| Compound | Case | Theory | Remark | Solute segregation energy to the energetically preferred site from a substitutional site in bulk WSi<sub>2</sub> (negative if bound) [eV] |
|---|---|---|---|---|
| substitutional S on the W sublattice at the (211) twin boundary in C11b WSi<sub>2</sub> | one solute per 0.85 nm² of boundary area | PBEsol | not checked against measurements; the solute relaxes over 1 Å off that site | -2.12 |